First-principles data

Mg3Au2Zn7 in R-3m by DFT-r2SCAN -> electric field gradient (EFG) V_zz at gold nuclei -6.69 ×10²¹ V/m², Au-site field-gradient asymmetry parameter 0.00, Au quadrupolar coupling magnitude 88.5 MHz, highest ν_NQR(Au) 44.3 MHz
ScVO4 in Cmcm, Sc interstitial, in the growth that favours it most by r2SCAN with HSE06 band edges (remark: further charges may be stable) -> formation energy in the +1 charge state with the Fermi level at the valence band maximum -0.76 eV
BaIr2In2 in I4/mmm by DFT-r2SCAN -> Ir quadrupolar coupling magnitude 108 MHz, highest ν_NQR(Ir) 54.0 MHz
Ba2N in C2/m by r2SCAN+rVV10 -> E_form -0.64 eV atom⁻¹
CaIrGa3 in I4mm by DFT-r2SCAN -> electric field gradient (EFG) V_zz at iridium nuclei -2.12 ×10²¹ V/m², Ir-site field-gradient asymmetry parameter 0.00
Co6NiPt12 in R-3 by r2SCAN + spin-orbit coupling -> orbital moment μ_L of Co for spins parallel to the c axis 0.048 μ_B, orbital moment μ_L of Ni for spins parallel to the c axis 0.027 μ_B, Co orbital moment for magnetization along the a axis 0.066 μ_B
α-NaFeO2 in R-3m by r2SCAN + spin-orbit coupling -> orbital moment μ_L of Fe for spins parallel to the c axis 0.016 μ_B, orbital moment μ_L of O for spins parallel to the c axis 0.002 μ_B, Fe orbital moment for magnetization along the a axis 0.016 μ_B, O orbital moment for magnetization along the a axis 0.002 μ_B
Fe4Co8AlSi3 in R-3m by r2SCAN + spin-orbit coupling -> MAE density -0.011 MJ/m³
NiAuS2 in R-3m, 197Au Mössbauer spectrum by DFT-r2SCAN -> quadrupole splitting ΔE_Q of Au -4.81 mm/s, electric field gradient (EFG) V_zz at gold nuclei -45.3 ×10²¹ V/m², Au-site field-gradient asymmetry parameter 0.00
RbNaOsF6 in P312, 189Os Mössbauer spectroscopy by DFT-r2SCAN -> Os quadrupole coupling constant 28.74 mm/s, electric field gradient (EFG) V_zz at osmium nuclei 40.3 ×10²¹ V/m², Os-site field-gradient asymmetry parameter 0.41
Fe2Ni7Zn2 in P-1 by r2SCAN + spin-orbit coupling -> orbital moment of Fe with magnetisation in the [1 0.09 −0.94] direction 0.053 μ_B, orbital moment of Fe with magnetisation in the [1 0.78 0.77] direction 0.052 μ_B
CrNi15Sb4 in P4/mmm by r2SCAN + spin-orbit coupling -> MAE density -0.065 MJ/m³, anisotropy energy E_ani -0.10 meV per magnetic atom